First-principles data

At the PBEsol level, the Ti3Nb2Fe3Ru2Sb5(051) surface in No. 44 shows a surface energy of 1.75 J/m².
At the r²SCAN+U+rVV10 level, FeSeF7 in P-3m1 shows a calculated band gap of 3.42 eV.
At the r²SCAN level, the Li4AlBO2N2(100) surface in No. 59 shows a surface energy of 1.04 J/m².
At the r²SCAN+U level, Cu4O3(O2) in C2/c shows a largest atomic moment of 0.64 μB, a magnetisation of 0.00 T and a lead of parallel spins over the best other order of -45 meV per magnetic atom.
At the r²SCAN+U level, Cs3NaFe12O20 in No. 202 shows a calculated band gap of 2.62 eV.
According to r²SCAN, LiMgHfNbO6 in No. 146 has a bulk modulus of 147 GPa.
According to r²SCAN, AgScO2 in No. 166 has a formation energy of -2.38 eV per atom.
According to r²SCAN, β-trilithium phosphate has a bulk modulus of 77 GPa.
According to r²SCAN, the (110) surface of SrSi6 in Cmcm has a work function of 3.64 eV.
At the PBEsol level, MgVMo3N6 in No. 188 shows a shear modulus of 172 GPa and a Young's modulus of 424 GPa.
At the r²SCAN+rVV10 level, the Y4AuTe3(010) surface in No. 65 shows a surface energy of 0.75 J/m².
At the r²SCAN level, BaNi2Fe2N4 in No. 11 shows a largest atomic moment of 2.91 μB, a magnetisation of 0.00 T, a size of the spin polarisation at Fermi level of 0.00 % and a lead of parallel spins over the best other order of -200 meV per magnetic atom.